Simulation summary

HSE06 hybrid DFT run on SrPtZn(11-20) (No. 187), slab thickness = 8.6 Å (remark: doubtful: it includes the strain energy of another functional's geometry) finished: surface energy σ = 0.82 J m⁻²
r2SCAN+rVV10+SOC run on NaCdAs(001) (No. 62), slab thickness = 4.0 Å (remark: doubtful: it includes the strain energy of another functional's geometry) finished: surface energy σ = 0.55 J m⁻²
PBEsol+D3 run on BaSiO3 (P212121), (001) surface, 6.2 Å film (remark: doubtful: it includes the strain energy of another functional's geometry) finished: surface energy σ = 0.64 J m⁻²
DFT (PBEsol) run on Cs3H2F(100) (No. 139), slab thickness = 4.3 Å finished: surface energy σ = 0.19 J m⁻²
SG4 run on CaMgAl(10-10) (No. 189), slab thickness = 13.5 Å (remark: doubtful: it includes the strain energy of another functional's geometry) finished: surface energy σ = 1.00 J m⁻²
vdW-DF2 run on AuZn5 (P-62m), (10-10) surface, 8.2 Å film (remark: doubtful: it includes the strain energy of another functional's geometry) finished: surface energy σ = 0.40 J m⁻²
HSE06 hybrid DFT run on Ca2AgGaN(010) (No. 11), slab thickness = 5.4 Å (remark: doubtful: it includes the strain energy of another functional's geometry) finished: surface energy σ = 0.96 J m⁻²
r2SCAN+D3(BJ)-ATM run on BaCuGa2(001) (No. 63), slab thickness = 14.2 Å finished: surface energy σ = 1.00 J m⁻²